Simulation summary

Compound	Space group	System	Functional	Strong-absorption edge at α = 10 × 10⁴ cm⁻¹ [eV]	R(589 nm) [%]	n at 589 nm	k (589 nm)	n at 193 nm	k (193 nm)	observed
KYS2	P-3m1	using the KBiS2 cell parameters	revPBE0	5.110	12.08	2.066	0.000	2.274	0.725	-
Rb2NaScCl6	Fm-3m	-	HSEsol	5.799	6.583	1.690	0.000	1.619	0.679	-
SrMg2Sb2	I4/mmm	-	DFT (PBEsol)	1.477	47.19	4.584	1.882	0.649	2.011	-
Na2HgTe2	I4/mmm	-	rMGGAC	3.303	16.81	2.390	0.014	1.499	1.727	-
beryllium telluride (BeTe)	P4_2/mnm	-	HSE06 hybrid DFT	4.347	20.73	2.672	0.000	2.451	2.970	BeTe (F-43m): refractive index 2.65 (at 589 nm)
SrMgAlNbO6	F-43m	-	HLE17	4.016	14.14	2.205	0.000	1.450	0.566	-
LuSeCl	F-43m	-	HSE06 hybrid DFT	4.305	16.27	2.352	0.000	2.468	2.146	-
RbInF2Cl2	P4/mmm	-	mBJ	7.174	3.705	1.477	0.000	1.700	0.058	-